First-principles data

| Compound | Case | Method | CQ(¹⁴N) [MHz] | Spin density integrated over the atom's Voronoi cell [electrons] |
|---|---|---|---|---|
| beta-Si3N4 | H-Ti pair (H_i–Ti_Si), charge 0, spin 1/2, about Cs symmetry, nucleus: N with 2 Si at 1.67 Å and 1 Ti at 1.91 Å, 1.91 Å from the atom with the most spin | r2SCAN on HSE06 geometries | 1.13 | 0.023 |